{"compound": "B8 magnesium telluride", "system": "Se at the Te position, 1-in-24 replacement", "method": "revPBE+D3(BJ)", "remark": "doubtful: it includes the strain energy of another functional's geometry", "ΔE_sub [eV]": -0.82}
{"compound": "IrRhAl2(110)", "space_group": "P4/mmm", "system": "6.3 Å thick layer", "method": "r²SCAN", "theoretical electronic band gap [eV]": 0.00}
{"compound": "SnGeS3Se", "space_group": "C2/m", "method": "r²SCAN", "volume per atom [Å³/atom]": 22.6}
{"compound": "ordered Ga0.5Al0.5P(11-20)", "space_group": "P3m1", "system": "5.8 Å thick layer", "method": "revPBE+D3", "IP [eV]": 5.67}
{"compound": "RbTlO(100)", "space_group": "P4/nmm", "system": "7.6 Å thick layer", "method": "GGA-PBEsol", "theoretical electronic band gap [eV]": 0.80}
{"compound": "PtIn2(111)", "space_group": "Fm-3m", "system": "14.7 Å thick layer", "method": "GGA-PBE", "remark": "doubtful", "density of electronic states g(E) within roughly 0.2 eV on either side of the Fermi level [states/eV per atom]": 0.384}
{"compound": "ScPb2TaO6", "space_group": "Amm2", "system": "neutral Pb-site vacancy, 30-atom supercell, referenced to the pure elements", "method": "r²SCAN", "formation energy E_f [eV]": 4.43}
{"compound": "Ga3Se2S", "space_group": "Cm", "system": "two-dimensional structure, 2L", "method": "PBE+D3(BJ)", "remark": "doubtful", "IP [eV]": 5.78}
{"compound": "ScGaAlN3", "space_group": "Imm2", "system": "neutral Ga-site vacancy, 30 atoms/cell", "method": "r2SCAN+rVV10", "remark": "doubtful: the moment doesn't fit the electron count, so bands are partly filled on this k-mesh", "net spin magnetic moment per cell [Bohr magnetons]": 1.82, "largest local magnetic moment (spin contribution) [Bohr magnetons]": 0.279}
{"compound": "ordered Sn0.5Si0.5S2", "space_group": "P-4m2", "system": "Br at the S position (next to 2 Si), 1-in-16 replacement", "method": "PBE+D3(BJ)", "length of lattice vector c [Å]": 10.85, "mean distance between the dopant and its 2 nearest neighbours [Å]": 2.430, "change in cell volume per atom [%]": 2.613}
{"compound": "Ba3In2O5F2", "space_group": "I4/mmm", "system": "Cd at the In position, 1-in-4 replacement", "method": "PET-OMat-S (machine-learned potential)", "ΔE_sub [eV]": 2.49}
{"compound": "ordered Al1.5In0.5O3", "space_group": "Pc", "method": "MACE-MPA-0+D3(BJ) (machine-learned potential)", "modulus of rigidity (Hill average) [GPa]": 116.0, "Young's modulus E in the Hill approximation [GPa]": 295.7, "ω_max(Γ) of the simulation cell [1/cm]": 736.7, "energy relative to the composition-weighted average of In2O3 and Al2O3 in their Pbcn forms [meV atom⁻¹]": 31.37, "Poisson's ratio (Hill)": 0.275, "speed of sound (longitudinal, polycrystalline) [km s⁻¹]": 8.443}
{"compound": "HfTiS4", "space_group": "C2/c", "system": "sheet, 2 layers", "method": "r²SCAN", "IP [eV]": 6.40}
{"compound": "ordered In0.5Ga0.5S", "space_group": "R3m", "method": "rev-vdW-DF2", "remark": "doubtful: it includes the strain energy of another functional's geometry", "E_form [eV per atom]": -0.66}
{"compound": "TaVNb2O10", "space_group": "P1", "method": "PBEsol+U", "remark": "doubtful", "direction-averaged hole mass m_h (harmonic mean) [m_e]": 2.022}
{"compound": "GaAlTeO6(100)", "space_group": "P-421m", "system": "6.9 Å thick layer", "method": "r²SCAN", "IP [eV]": 8.08}